First-principles data

KTaF6 in Fm-3m was studied in hybrid DFT (HSE06), where its formation energy from the elements equals -3.40 eV per atom.
Within PET-OMat-S (machine-learned potential), rhombohedral HfNbC2 in R3m is found to have a formation energy from the elements of -0.55 eV per atom.